Sc3Se5 (C2/m); r²SCAN+rVV10; ΔEf: -1.74 eV atom⁻¹